First-principles data

DFT-r2SCAN predicts that an O atom (bonded to 2 Ga and 2 Zn at 1.95 to 2.06 Å) in amorphous mixed oxide of indium, gallium and zinc in the atomic proportions 1:3:2 (melt-quench model no. 3, without defects) (remark: such values missed their lab check; a learned potential made the glass; the sign means little, as η is near 1) has a ¹⁷O quadrupole coupling C_Q (eQV_zz/h) of -1.59 MHz and an asymmetry η$_Q$ of the quadrupole coupling tensor of 0.99.
DFT-r2SCAN predicts that a Ga atom (bonded to 4 O; 3.79 Å from the defect) at interstitial H (charge -1; as a hydroxyl; nearest metals In at 2.5 Å, Zn at 2.6 Å, Ga at 2.6 Å, In at 2.6 Å and In at 3.0 Å) in amorphous In-Ga-Zn oxide (In:Ga:Zn = 2:1:1) (remark: such values missed their lab check; a learned potential made the glass; it may ionize in a larger cell; metals trap two of the electrons, and in HSE06 such forms are almost never as stable as charge +1; includes a lasting rearrangement of the glass) has a C_Q(⁷¹Ga) of 7.8 MHz and an asymmetry η$_Q$ of the quadrupole coupling tensor of 0.43.
transition-state theory on rev-vdW-DF2//r²SCAN+rVV10 predicts that the reaction Hf(OtBu)4 → C16H35HfO4* + H* (by C-H scission; Hf(OtBu)4 = tetrakis(tert-butoxo)hafnium) at a full inhibitor layer of acetylacetone (enol) (bound by Hacac → C5H7O2* + ½ H2; 2.7 per nm²) on bare W(110) slab (1.48 nm² slab cell, gas phase at 10 Pa) (remark: not checked against measurements; assumes that the H is carried off; with estimated vibrations) has a common logarithm of the net per-site reaction rate in s⁻¹ at 150 °C, competition from other reactions ignored of -30.0, a common logarithm of the net per-site reaction rate in s⁻¹ at 250 °C, competition from other reactions ignored of -25.8 and a common logarithm of the net per-site reaction rate in s⁻¹ at 350 °C, competition from other reactions ignored of -22.9.
DFT-r2SCAN predicts that the γ-line for a rigid shift of 1/3[1$\bar{1}$00] on the (0001) plane of beryllium oxide (BeO) (P6$_3$mc) (slip between the narrowly spaced planes (glide set), 3% out-of-plane tension, p–V-type work against that constant normal stress counted) (remark: not checked against measurements) has an unstable SFE with out-of-plane relaxation only of 1608 mJ/m², a fractional slip displacement at the energy maximum, relaxed only along the plane normal of 0.5, an ideal shear strength (atoms relaxed only normal to the slip plane) of 32.83 GPa and a γ-surface energy at the full slip vector, atoms relaxed only perpendicular to the slip plane of 62.9 mJ/m².
ωB97M-V//PBE0-D3(BJ) gives the gas-phase reaction cyclo[CH2CH2CH2CH2CH2CH2CH2CH2] → cyclo[CH2CH2CH2CH2CH2CH2CH2CH] + H an enthalpy of reaction at 298 K of 391.6 kJ/mol.
ωB97X-D3(BJ) gives gaseous SnCl2(NHMe2)⁻ (doublet, anion of: dichloro(dimethylamine)tin) a highest Hirshfeld-partitioned spin population at a single Cl center of 0.05 and a Hirshfeld spin population on the dimethylamine ligand of 0.07.
r²SCAN+rVV10 predicts that Ge-doped t-Hf$_{0.5}$Zr$_{0.5}$O$_2$ (P42/nmc, 6.25% Ge on cation sites) (coherent with the (111) plane of the polar phase at +2% biaxial strain, in its own most stable orientation, one SQS supercell (Hf$_{15}$Zr$_{15}$Ge$_2$O$_{64}$)) (remark: the tetragonal cell is distorted, and is tetragonal only on average) has an ECN(O) of 3.0 and an average bond length of O of 2.095 Å.
B2GP-PLYP-D3(BJ)//ωB97X-D3(BJ) predicts that the CF$_2$Br + I⁻ channel of DEA to gaseous CF$_2$BrI (remark: not checked against measurements) has a thermochemical onset at 0 K of -0.92 eV.
HSE06 (partly with r²SCAN force constants) + T-matrix and Boltzmann transport gives Sc on Si's site in beta-Si3N4 (P63/m) (charge -1, no free-carrier scattering, 1e20 defects/cm³, averaged over directions) (remark: the same calculation in r2SCAN missed its lab check on dopants that give free carriers; the defect's scattering is probably a little low; this method makes the pure crystal's conductivity far too high) a k$_L$ (T = 300 K, boundary scattering length 20 nm) of 17.1 W m⁻¹ K⁻¹, a k$_L$ (T = 300 K, boundary scattering length 100 nm) of 30.9 W m⁻¹ K⁻¹ and a k$_L$ (T = 300 K, boundary scattering length 1000 nm) of 50.7 W m⁻¹ K⁻¹.
RPBE//rev-vdW-DF2 gives MoNBr bound to the (001) face of β-Mo$_2$N terminated by both molybdenum and nitrogen (remark: the same calculation in rev-vdW-DF2 missed its lab check) a formation energy (reference phases: Mo(s), HBr(g), NH$_3$(g), H$_2$(g)) of -0.63 eV.
r²SCAN+rVV10 gives t-phase Hf$_{0.5}$Zr$_{0.5}$O$_2$ (P42/nmc) with 12.5% Dy (cation-site basis) and 3.12% compensating O vacancies (O-site basis) (relaxed lattice parameters and positions (zero stress), one Hf$_{14}$Zr$_{14}$Dy$_4$O$_{62}$ SQS, no configurational averaging) (remark: the tetragonal cell is distorted, and is tetragonal only on average; nearer to cubic than to tetragonal) a theoretical density of 8.351 g cm⁻³ and an effective polar-mode frequency of 255 cm⁻¹.
DFT-PBEsol predicts that γ-titanium aluminide (P4/mmm) has a cell length a of 2.795 Å and a c-axis length of 4.038 Å. In the lab, TiAl (tetragonal P4/mmm) shows a = 2.826, c = 4.074 Å (phase in multiphase Dy-doped Ti-Al alloy, XRD Rietveld refinement).
BEEF-vdW on rescaled rev-vdW-DF2 geometries gives a tetragonal MoSi$_2$(112) slab with one atom of its terminating Si plane replaced by Cu (remark: the same calculation in rev-vdW-DF2 missed its lab check on pure metals; metastable, as the impurity lies lower away from the site) a Cu-for-Si substitution energy vs. solid copper and silicon of 0.62 eV and a segregation energy E$_{seg}$ with respect to the same type of site at a depth of 4.4 Å (negative if this site is favoured) of -1.15 eV.
transition-state theory on r²SCAN+rVV10 predicts that a lone Mo adatom on the Mg-alloyed Cu(111) surface, with Mg in 25% of top-layer sites (remark: not checked against measurements; the added element's arrangement is assumed) has a Γ$_{hop}$ per path in the easiest direction at 25 °C of 110 s⁻¹, a Γ$_{hop}$ per path in the easiest direction at 100 °C of 14000 s⁻¹, a Γ$_{hop}$ per path in the easiest direction at 250 °C of 3.4e+06 s⁻¹ and a Γ$_{hop}$ per path in the easiest direction at 400 °C of 7.1e+07 s⁻¹.
DFT-HSE06 gives a vacancy of Zn next to interstitial H in wurtzite ZnO (P63mc) (charge +1, spin 1, about Cs symmetry, nucleus: Zn with 4 O at 1.94 to 2.01 Å, 2.01 Å from the atom with the most spin, mean of 2 alike, the higher in isotropic coupling's size of 2 such) (remark: the isotropic part lacks core polarization) a ⁶⁷Zn isotropic hyperfine interaction A$_{iso}$ of -9.52 MHz and a ⁶⁷Zn dipolar hyperfine coupling T (A∥ = a$_{iso}$ + 2T) of -0.92 MHz.
optB88-vdW//rev-vdW-DF2 predicts that the surface reaction CH$_3$C(CH$_2$)N(ads) + O(ads) → CH$_3$C(CH)N(ads) + OH(ads) on Mo(111) (remark: not checked against measurements) has a reaction energy relative to isolated adsorbed species, without coadsorbate interactions of -0.03 eV.
HSE06 on r²SCAN geometries predicts that an In atom (bonded to 6 O at 2.13 to 2.42 Å) in In$_2$O$_3$ in the amorphous state (melt-quench model no. 3, without defects) (remark: such values missed their lab check, which had only other elements; a learned potential made the glass) has a nuclear quadrupole interaction constant C_Q(¹¹⁵In) of 140 MHz.
DFT-HSE06 gives Gd on Hf's site in HfO2 (Pca21) a closest gadolinium–oxygen distance, charge state +1 of 2.13 Å, an off-center displacement of Gd (charge state +1) of 0.25 Å, a closest gadolinium–oxygen distance, charge state -1 of 2.17 Å and an off-center displacement of Gd (charge state -1) of 0.07 Å.
rev-vdW-DF2 predicts that Ti on Zr's site in free-standing monolayer 1T-ZrSe2 (remark: not checked against measurements) has a formation energy when neutral (from hcp Ti and hcp Zr) of 0.85 eV.
DFT-PBEsol predicts that yttrium and gallium co-doped monoclinic Hf$_{0.5}$Zr$_{0.5}$O$_2$ (P21/c) on 6.25% and 6.25% of cation sites respectively, with 3.12% of O sites vacant for charge compensation (relaxed lattice parameters and positions (zero stress), one Hf$_{14}$Zr$_{14}$Y$_2$Ga$_2$O$_{62}$ SQS, no configurational averaging) (remark: not checked against measurements) has an energy relative to the polar orthorhombic Pca2_1 phase of -36.9 meV per formula unit.
LAK on r²SCAN geometries gives S-doped GaAs (F-43m, 3.4×10²⁰ cm⁻³, 1.56% of As sites substituted) (periodic neutral impurities, r2SCAN lattice of the undoped host, spin-orbit coupling neglected) (remark: the same calculation in HSE06 missed its lab check) a computed carrier-induced bandgap shift at matched electron density (undoped host, uniform neutralising background) of -0.004 eV.
r²SCAN+rVV10 predicts that Pca2_1 Hf$_{0.5}$Zr$_{0.5}$O$_2$:(Al,Y) with 3.12% Al and 3.12% Y on the cation sublattice and 1.56% charge-compensating V_O on the O sublattice (relaxed lattice parameters and positions (zero stress), one Hf$_{15}$Zr$_{15}$AlYO$_{63}$ SQS, no configurational averaging) (remark: not checked against measurements) has an orientationally averaged ε$_∞$ of 4.78.
binary-encounter-Bethe (BEB) theory on Hartree-Fock orbitals with an ωB97M-V threshold predicts that gaseous Se(OEt)2 (name: diethoxoselenium) (remark: not checked against measurements) has a total ionization cross section at an incident electron energy of 10 eV of 0.350 Å², a total ionization cross section at an incident electron energy of 12 eV of 0.800 Å², a total ionization cross section at an incident electron energy of 15 eV of 2.06 Å², a total ionization cross section at an incident electron energy of 20 eV of 5.47 Å², a total ionization cross section at an incident electron energy of 30 eV of 10.9 Å² and a total ionization cross section at an incident electron energy of 50 eV of 15.8 Å².
DFT-r2SCAN gives the Σ37 (743)[-111] symmetric tilt grain boundary in fcc Al (remark: not checked against measurements) a work of separation (W$_{sep}$) of 1.55 J/m².
r²SCAN on HSE06 geometries predicts that Fe on Sn's site in rutile SnO2 (P42/mnm) (charge +1, spin 3/2, about D2h symmetry, nucleus: Sn with 6 O at 2.05 to 2.15 Å, 3.72 Å from the atom with the most spin, mean of 4 alike) (remark: the ground state is unsure) has a local spin population from Voronoi analysis of 0.001 electrons.
DFT-PBEsol gives ZnO (wurtzite), Mg content 66.7% of cation sites (film orientation (0001), 0% biaxial strain, Mg$_{32}$Zn$_{16}$O$_{48}$ simulation cell, one quasi-random structure) (remark: not checked against measurements) a k_t² of 19.1 %.
r²SCAN+rVV10 predicts that a surface Cl atom (bonded to Si; level with the surface's top heavy atom; one of 8 alike) of chlorine-passivated Si(100)-2×1 surface with a single Cl on every dimer atom has a bond length d(Cl-Si) of 2.06 Å.
ωB97M-V//ωB97X-D3(BJ) gives the gas-phase dissociative ionization e⁻ + CF3CH2CH3 → CH3CH2CF2 + F⁺ + 2 e⁻ (parent molecule: 1,1,1-trifluoropropane) a thermochemical onset at 0 K of 22.92 eV.
ωB97M-V//ωB97X-D3(BJ) gives the process RhI$_3$(g) + e⁻ → RhI$_2$⁺(g, rearranged) + I(g) + 2e⁻ (remark: not checked against measurements; unsure, as CCSD(T) disagrees; includes a large, rough spin-orbit shift; a ground state's spin is unsure) a thermochemical onset at 0 K of 10.00 eV.
LC-ωPBE-D3(BJ)/SMD//B3LYP-D4 with no outer waters predicts that [In(H$_2$O)$_6$]³⁺(aq) + C$_4$H$_5$NO$_4$²⁻(aq) ⇌ [In(C$_4$H$_5$NO$_4$)(H$_2$O)$_3$]⁺(aq) + 3 H$_2$O (ligand, in any protonation state: L-aspartate) (remark: the same calculation in ωB97M-V/SMD missed its lab check; the method's mean absolute error on like measurements is 8.8 log units) has a log K for binding at 25 °C of 30.0.
harmonic transition-state theory on optB88-vdW//rev-vdW-DF2 predicts that the reaction CH3NH* → CH2NH* + H* on Ru(0001) (remark: the same calculation in rev-vdW-DF2 missed its lab check on barriers) has a log10(k$_f$/s⁻¹) at 200 °C of 7.6, a log10(k$_f$/s⁻¹) at 300 °C of 8.5, a log10(k$_f$/s⁻¹) at 400 °C of 9.2 and a base-10 logarithm of the per-site reverse rate constant in s⁻¹ at 300 °C and unit coverages of 6.5.
DFT-r2SCAN predicts that an O atom (bonded to 2 In and 2 Zn; 2.96 Å from the defect) at an O vacancy holding one H (charge +1; as H on metal; the missing O was bonded to 2 In and 2 Zn; nearest metals Zn at 1.8 Å, In at 2.1 Å, In at 2.3 Å, Zn at 2.5 Å and In at 3.1 Å) in amorphous mixed oxide of indium, gallium and zinc in the atomic proportions 1:1:2 (remark: such values missed their lab check; a learned potential made the glass) has a ¹⁷O quadrupole coupling C_Q (eQV_zz/h) of -3.94 MHz and an asymmetry η$_Q$ of the quadrupole coupling tensor of 0.17.